Computed values

| formula | space group | case | functional | remark | result |
|---|---|---|---|---|---|
| VPt3Se5Te3 | No. 156 | - | rVV10 | - | electronic density of states near the Fermi level (within about 0.4 eV) 0.432 states/eV per atom; degree of spin polarisation around E_F 46.71 %; maximum atom-resolved spin moment 1.713 μB |
| Hf3ZrSb2As2 | P-3m1 | -1.5% biaxial strain in the (10-10) plane | DFT-r2SCAN | doubtful: the average over energy may be far from the value at the Fermi level itself, and can even change the other way | electronic density of states near the Fermi level (within about 0.4 eV) 0.272 states/eV per atom |
| SnSi5 | No. 156 | - | DFT-PBEsol | - | electronic density of states near the Fermi level (within about 0.4 eV) 0.110 states/eV per atom |
| HfW3Se5Te3 | No. 156 | - | TM | - | electronic density of states near the Fermi level (within about 0.4 eV) 0.515 states/eV per atom |
| Cr2CdC | No. 8 | spiral order, spins rotating in 120° steps | DFT-r2SCAN | - | electronic density of states near the Fermi level (within about 0.4 eV) 0.633 states/eV per atom |
| Fe4Co6Pd5Pt | No. 2 | - | vdW-DF2 | doubtful: the cells may differ in a second way, such as a distortion that only some of them made, so their differences needn't come from the stated change | electronic density of states near the Fermi level (within about 0.4 eV) 1.025 states/eV per atom; degree of spin polarisation around E_F -68.82 %; maximum atom-resolved spin moment 2.789 μB |
| Ta2CrSi2C5 | No. 156 | - | DFT-r2SCAN | - | electronic density of states near the Fermi level (within about 0.4 eV) 0.228 states/eV per atom; degree of spin polarisation around E_F 22.35 %; maximum atom-resolved spin moment 2.206 μB |
| Y4AuAsSe2 | P2/m | - | DFT-PBEsol | - | electronic density of states near the Fermi level (within about 0.4 eV) 0.520 states/eV per atom |
| MnPd4 | No. 2 | [010] axis strained uniaxially by -0.5% | DFT-r2SCAN | - | electronic density of states near the Fermi level (within about 0.4 eV) 0.972 states/eV per atom; maximum atom-resolved spin moment 4.185 μB; elastic strain energy 0.150 meV atom⁻¹; uniaxial stress (+ tensile, − compressive) -0.777 GPa |
| Co2NiIr2Al5 | No. 1 | atomic ordering with Cm symmetry | HSEsol | - | electronic density of states near the Fermi level (within about 0.4 eV) 0.223 states/eV per atom; degree of spin polarisation around E_F 21.52 %; maximum atom-resolved spin moment 1.385 μB |
| In3AsSb2 | No. 164 | 33% unlike-species pairs, P-3m1 ordering | DFT-HSE06 | - | electronic density of states near the Fermi level (within about 0.4 eV) 0.434 states/eV per atom |
| ordered CoNiSn0.5Ge0.5 | No. 26 | - | DFT-r2SCAN | - | electronic density of states near the Fermi level (within about 0.4 eV) 0.481 states/eV per atom; degree of spin polarisation around E_F -21.79 %; maximum atom-resolved spin moment 1.365 μB |